Computed values

## α-cristobalite SiO2(101) with 4.9 single Si-OH groups per nm², etch step (*O)3SiF + HF(g) + H2O(g) → (*O)2SiF2 + *OH + H2O(g) (HF breaking the Si-O back bond, with H2O as the proton's relay), 1.63 nm^2 surface supercell
RPBE//r2SCAN+rVV10 results
remark: not checked against measurements
pre-reaction coadsorption energy of both molecules, negative when bound: -0.76 eV
energy change of reaction, separated reactants to products after desorption: 0.45 eV
lowest reaction energy found among the sites, separated reactants to separated products: -0.06 eV
reaction energy with products still adsorbed, relative to the separated reactants: 0.31 eV